LDA on r2SCAN+rVV10 geometries run on substrate-free HfO2 film with a thickness of 6 cation layers, cut parallel to the (100) plane of the polar Pca21 crystal, unpassivated film, lattice optimized in the film plane, pre-relaxation areas, c is the polar axis (remark: not checked against measurements) finished: parent bulk phase energy with the monoclinic (P21/c) bulk set to zero = 48.6 meV per cation